DFT results

Au⁻ + S channel of DEA to gaseous AuS; ωB97M-V//ωB97X-D3(BJ) (remark: not checked against measurements; unsure, as CCSD(T) disagrees; includes a large, rough spin-orbit shift); 0 K thermochemical threshold energy: 0.78 eV
gas-phase dissociative electron attachment e⁻ + MoCpBr2 → MoCpBr + Br⁻; r²SCAN-D4//ωB97X-D3(BJ) (remark: not checked against measurements); 0 K thermochemical threshold energy: 0.19 eV